Computed values

Mg14AgIn [P4/mmm], neutral Mg monovacancy (V_Mg) (site 5 of 5), supercell size: 32 atoms
functional: WC
average DOS within approximately ±0.4 eV of the Fermi level: 0.433 states/eV per atom

Ti3AgS6 [R-3]
functional: BEEF-vdW
remark: doubtful: it includes the strain energy of another functional's geometry
formation enthalpy: -1.20 eV per atom

Y6PSe3S2 [C2/m]
functional: PET-OMat-S (machine-learned potential)
formation enthalpy: -1.89 eV per atom

Pt4Cu [R-3m], (10-11) surface plane, 9.4 Å slab
functional: DFT-r2SCAN
average nearest-neighbor distance: 2.617 Å
film thickness (nucleus to nucleus): 8.782 Å
minimum nearest-neighbour distance: 2.562 Å

RuInPb [Imma]
functional: PET-OMAD-S (machine-learned potential)
θ_D from elastic constants: 219.2 K

Cd5HgSe6 [P31m]
functional: PET-OMAD-S+D3(BJ) (machine-learned potential)
volume: 27.4 Å3/atom

MnCu3Al4 [P4/mmm], (110) surface plane, 4.1 Å slab
functional: DFT-r2SCAN
average nearest-neighbor distance: 2.508 Å
film thickness (nucleus to nucleus): 2.352 Å
minimum nearest-neighbour distance: 2.445 Å

LuHCl [R-3m], 2D sheet, 1L
functional: r2SCAN+rVV10+SOC
cleaving energy: 0.24 J/m²